Simulation summary

With ωB97M-V//ωB97X-D3(BJ), we obtain for the gas-phase protolysis Ir(MeCp)(cod) + HCl → Ir(cod)Cl + MeCpH (MeCpH: 1-methylcyclopentadiene, cod: 1,5-cyclooctadiene) (remark: this method missed its lab check on transition metals' reaction enthalpies) a reaction enthalpy at 298 K of 112.7 kJ/mol, a Gibbs energy of reaction at 100 °C and 1 bar of 91.1 kJ/mol, a Gibbs energy of reaction at 200 °C and 1 bar of 85.3 kJ/mol, a Gibbs energy of reaction at 300 °C and 1 bar of 79.8 kJ/mol and a Gibbs energy of reaction at 400 °C and 1 bar of 74.4 kJ/mol.
With r²SCAN, we obtain for Hf on Al's site in α-Al2O3 (R-3c) (in its lowest form at each charge) (remark: not checked against measurements) a relaxation volume (charge -1, Fermi level at the valence band top) of 16.9 Å³, a relaxation volume (charge -1, Fermi level at the conduction band bottom) of 8.9 Å³, a slope of the formation energy with tensile biaxial strain in the (001) plane (charge -1, Fermi level at the valence band top) of -613 meV/% and a slope of the formation energy with tensile strain under uniaxial stress along [100] (charge -1, Fermi level at the valence band top) of -216 meV/%.
Calculations on Pt_i in α-germanium telluride with HSE06 (remark: a lower state may be missing; a further charge may be stable; this method missed its lab check) yield an only stable charge of 0.00 e.
Calculations on a Si atom (bonded to 3 O at 1.59 to 1.62 Å and 1 Cl at 2.14 Å; bonded to the added Cl; 0.3 Å into the amorphous SiO2 from the interface) at an O vacancy with added Cl (charge +1; 0.6 Å into the amorphous InGaZnO4 from the interface) in a stack of non-crystalline SiO2 layer over a non-crystalline InGaZnO4 underlayer with PBEsol ΔSCF on HSE06 geometries (remark: atoms' shifts narrowly missed their lab check; one small model of the interface; includes a wider rearrangement of the stack; the frozen core made Si's shifts 12% too large in test molecules) yield a core-level Si 2p binding-energy shift (relative to the mean line inside the amorphous SiO2 without the defect) of -0.01 eV, an initial-state part of the Si 2p shift (relative to the mean line inside the amorphous SiO2 without the defect) of 0.63 eV and a final-state (screening) part of the Si 2p shift (relative to the mean line inside the amorphous SiO2 without the defect) of -0.64 eV.
Calculations on gaseous Fe(CO)4(CNMe) (name: tetracarbonyl(methyl isocyanide)iron) with B2GP-PLYP-D3(BJ)//ωB97X-D3(BJ) (remark: not checked against measurements; spin-contaminated) yield an anion vertical detachment energy (the anion is in loosely held pieces) of 2.89 eV.
Calculations on InGaZnO4 (R3m) with Ta on 6.25% of the In sites (7.7×10²⁰ cm⁻³) (crystal with Ga and Zn in separate layers, periodic array of neutral dopants, at the undoped r2SCAN lattice, no spin-orbit coupling) with LAK on r2SCAN geometries (remark: the same calculation in HSE06 missed its lab check) yield a rise of the absorption edge (undoped host with as many electrons in rigid bands) of 1.409 eV, an optical effective mass (undoped host with as many electrons in rigid bands) of 0.497 m_e and a unscreened plasma energy (undoped host with as many electrons in rigid bands) of 2.06 eV.
Calculations on an In atom (bonded to 6 O; 2.57 Å from the defect) at interstitial H (charge +1; as a hydroxyl; nearest metals In at 2.6 Å, Ga at 2.8 Å, In at 2.8 Å, Ga at 3.0 Å and Ga at 3.0 Å) in amorphous indium-gallium oxide (1:1 In:Ga) with r²SCAN (remark: such values missed their lab check, which had only other elements; a learned potential made the glass) yield a quadrupole coupling C_Q of ¹¹⁵In of -340 MHz and a field-gradient asymmetry η of 0.48.
Calculations on an In atom (bonded to 6 O; 3.94 Å from the defect) at interstitial H (charge -1; as H on metal; nearest metals Zn at 1.6 Å, In at 1.8 Å, In at 3.0 Å, Ga at 3.2 Å and In at 3.2 Å) in In-Ga-Zn oxide (amorphous, 4:1:1 metal atomic ratio) with r²SCAN (remark: not checked against measurements; a learned potential made the glass; usually not the lowest form at this charge; without the cell's charged background, about 0.2 eV higher per unit of positive charge; with the core hole its sign may differ) yield an initial-state In 1s binding-energy shift (relative to its element's mean in the defect-free film) of -0.35 eV and an initial-state In 1s binding-energy shift (relative to the same atom without the defect) of -0.50 eV.
With HSE06, we obtain for Ga_P in cubic indium phosphide (F-43m, no. 216) (total spin moment of 0 μB in the +4 charge state and 1 μB in the +3 charge state, with a metastable structure in the +3 charge state) (remark: it has rearranged away from the named sites; one charge is never the lowest (negative U); such values missed their lab check) a relaxation energy (charge +4, from the geometry of charge +3) of 0.32 eV, a Huang Rhys factor (charge +4, from the geometry of charge +3) of 31, an effective phonon energy (charge +4, along the +4/+3 configuration coordinate) of 10 meV, a relaxation energy (charge +3, from the geometry of charge +4) of 0.19 eV, a Huang Rhys factor (charge +3, from the geometry of charge +4) of 19 and an effective phonon energy (charge +3, along the +4/+3 configuration coordinate) of 9 meV.
With LAK + Boltzmann transport with a constant mean free path, we obtain for HgTl (Pm-3m, no. 221) (DFT-r2SCAN optimised crystal structure) (remark: not checked against measurements) a transverse orbital magnetoresistance Δρ/ρ (averaged over three axes, with field times mean free path at 100 T nm) of 0.34 %, a transverse orbital magnetoresistance Δρ/ρ (averaged over three axes, with field times mean free path at 1000 T nm) of 12 %, a longitudinal orbital magnetoresistance Δρ/ρ (averaged over three axes, with field times mean free path at 100 T nm) of 0.11 % and a longitudinal orbital magnetoresistance Δρ/ρ (averaged over three axes, with field times mean free path at 1000 T nm) of 3.9 %.
With scalar-relativistic LDA, we obtain for the Xe–Hg pair (neutral atoms, isolated) (lowest state found, impact parameter b = 0, vs. Ecm) (remark: not checked against measurements) a distance of closest approach (at 1000 eV) of 0.782 Å and a distance of closest approach (at 3000 eV) of 0.574 Å.
Calculations on Ti-doped polar orthorhombic HfO2 (Pca2₁) with Ti on 6.25% of cation sites (zero stress, single Hf30Ti2O64 SQS, lowest-energy unconstrained switching path found, 32 f.u. reversed) with HSE06 on r2SCAN+rVV10 geometries yield a calculated band gap (at the transition state) of 4.60 eV.
Calculations on vacancy-mediated migration of cobalt in titanium silicon carbide (P63/mmc, no. 194) (occupying the Si lattice site, associated with a missing Si atom) with r²SCAN (remark: this method missed its lab check; a lower path may be missing) yield an activation energy of diffusion at a fixed vacancy concentration of 0.68 eV.
Calculations on the Zn–Sb pair (neutral atoms, isolated) (lowest potential curve found, separated-atom asymptote set to zero) with scalar-relativistic Hartree-Fock (remark: not checked against measurements) yield an interaction energy (0.7 Å apart) of 721.2 eV, an interaction energy (0.8 Å apart) of 446.8 eV, an interaction energy (0.9 Å apart) of 278.7 eV, an interaction energy (1 Å apart) of 171.9 eV, an interaction energy (1.1 Å apart) of 107.5 eV and an interaction energy (1.2 Å apart) of 68.97 eV.
Calculations on the (100) face of titanium monosilicide (Pnma, no. 62) (outer planes as cut: Ti/Ti/Si/Si at depths of 0.0/1.0/1.8/2.4 Å, axes: 6.5 × 3.6 × 5.0 Å) with optB88-vdW//rev-vdW-DF2 (remark: not checked against measurements) yield a surface energy (at mid-range chemical potentials) of 3.50 J/m².
Calculations on the band of the antisymmetric P-H stretch of PH2 bonded to Si (one mode per cell) at the reacting site after the step PH3(g) → PH2* + H* (at two neighbouring top atoms (bare Si and bare Si)) on otherwise H-saturated Si(111) surface (supercell cross-section 1.2 nm²) with PBEsol (remark: not checked against measurements; the product may have lower forms) yield an infrared intensity (per cell, field normal to the surface) of 0.0 km/mol.